First-principles data

[r2SCAN meta-GGA] Y₅Ag₂ in C2/c, (11-2) surface plane (remark: perhaps lowered by a distortion): surface energy γ = 1.06 J/m^2
[r2SCAN meta-GGA] HfW₇N₁₂ in P-31m, (10-13) surface plane: surface energy γ = 2.14 J/m^2
[r2SCAN meta-GGA] BaRh₂Sn in P6₃/mmc, (0001) surface plane: surface energy γ = 0.76 J/m^2
[r2SCAN meta-GGA] La₇YO₁₂ in C2/c, (11-1) surface plane: surface energy γ = 0.76 J/m^2